[DFT-r2SCAN] film of Mo3Ru on amorphous HfSiO4 (remark: a learned potential made the glass): Φm of the separated electrode = 4.017 eV, work of separation with slabs frozen at the interface geometry = 1.528 J/m²
[r2SCAN+rVV10] W(110) on Zr-terminated Zr2SnC(0001): interface separation energy = 4.68 J/m², work of adhesion (limited to the metal's work of cohesion) = 4.68 J/m², equilibrium contact angle = 79 deg, interfacial distance = 2.56 Å
[r2SCAN+rVV10 with HSE06 band edges] Pm-3m TlBr(110) on F-43m AlSb(110): valence band discontinuity ΔEv (positive if higher in TlBr) = -1.81 eV, conduction band discontinuity ΔEc (positive if higher in TlBr) = -1.51 eV
[DFT-r2SCAN] Sb in place of Si at the interface of Al(001) on Si(001), 0.42×10¹⁴ per cm² (remark: the contact is strongly strained; the reference site may not be converged; an idealized interface; this method failed its lab check): impurity energy at the interface relative to the Si interior = -0.94 eV